DFT results

formula	system	method	remark	result
amorphous InGaZnO4 of low density (5.53 g/cm³)	Ga atom (neighbours O at 1.83, 1.83 and 1.86 Å; H at 1.63 Å; nearest metal Zn at 3.09 Å; 1.63 Å from the defect) at an O vacancy holding two H (charge 0; as two H on metals; the missing O was bonded to 1 Ga and 2 Zn; nearest metals Zn at 1.7 Å, Ga at 2.2 Å, Zn at 2.6 Å, Zn at 3.3 Å and Ga at 3.7 Å)	LAK on r2SCAN geometries	such values missed their lab check; a learned potential made the glass; includes a lasting rearrangement of the glass	NQCC C_Q for Ga-71 7.2 MHz; electric field gradient asymmetry parameter 0.83
amorphous In-Ga-Zn oxide (In:Ga:Zn = 3:1:2)	Ga atom (bonded to 4 O at 1.82 to 1.88 Å), defect-free, quenched sample 5	r2SCAN with semicore states	such values missed their lab check; a learned potential made the glass	NQCC C_Q for Ga-71 24.7 MHz
a-Ga₂O₃	Ga atom (bonded to 4 O; to 5 O without the defect; 3.80 Å from the defect) at interstitial H (charge -1; as H on metal; nearest metals Ga at 1.5 Å, Ga at 2.9 Å, Ga at 2.9 Å, Ga at 3.0 Å and Ga at 3.3 Å)	r2SCAN	such values missed their lab check; a learned potential made the glass; usually not the lowest form at this charge	NQCC C_Q for Ga-71 10.4 MHz; electric field gradient asymmetry parameter 0.82